Computed values

Crystal & Space group & Case & Theory & Remark & Result \\
\hline
Mg3Hg4Se7 & R3m & R3m order with 29% unlike pairs & HSE06 & - & calculated direct gap Eg,dir 0.623 eV; energy per atom referenced to the R3m-ordered phase with 14% unlike pairs 0.869 meV per atom \\
Ta3Co4Ag intermetallic & P3m1, No. 156 & - & r2SCAN & - & average DOS within approximately ±0.2 eV of the Fermi level 1.009 states/eV per atom; spin polarization near the Fermi level -44.74 %; largest local magnetic moment (spin contribution) 2.016 Bohr magnetons \\
ZnCdSi2As4 & I-4 & - & PBEsol+D3 & - & average volume per atom 22 Å³ per atom \\
MnReIr8 intermetallic & P4/m, No. 83 & up-up-down spin configuration & WC & doubtful & energy relative to the ferromagnetically initialized state 13.31 meV per Mn atom \\
GaSc3N3As & P3m1, No. 156 & - & PET-MAD-S 1.6 (machine-learned potential) & - & ΔEf -1.2 eV/atom \\
CsRb3P2F10 & Pmm2, No. 25 & - & r²SCAN+D4 & doubtful & effective mass of electrons 1.20 m0 \\
Ag2FeCuSb2O8 & P-4, No. 81 & - & PBEsol & - & crystal density 5.790 g/cm^3; mean nearest-neighbour distance 1.981 Å; cell length a 5.800 Å; unit cell dimension c 6.025 Å; average Sb-site bond length (4 nearest neighbors) 1.914 Å \\
lead tin cadmium telluride (Pb3Sn2CdTe6) & C2/m, No. 12 & P = 1.5 GPa & HSE06 & - & average volume per atom 32 Å³ per atom \\
IrRhCoCu intermetallic & P3m1, No. 156 & - & r2SCAN & - & average DOS within approximately ±0.2 eV of the Fermi level 0.630 states/eV per atom; average band velocity magnitude at EF 4.987 10⁵ m/s; spin polarization near the Fermi level -17.73 %; largest local magnetic moment (spin contribution) 2.139 Bohr magnetons \\
lanthanum rhodium thallium silicide (LaRhTl4Si2) & P4/mmm, No. 123 & - & HSE06 & - & min. optical phonon freq. at Γ (imag. as negative) 31.53 1/cm \\
NiCu4 intermetallic & P42/m, No. 84 & - & MACE-MPA-0 (machine-learned potential) & without LO-TO splitting & highest optical phonon frequency at Γ 241 1/cm \\
Tl2Cu2STe & Amm2 & - & SCAN & - & calculated energy band gap 0.4 eV \\